When silicon carbide (SiC) (space group P-6m2, No. 187) is calculated with optB88-vdW, the density of states within about 0.2 eV of the Fermi energy is 0.281 states/eV per atom and the average vF is 10.84 10⁵ m/s.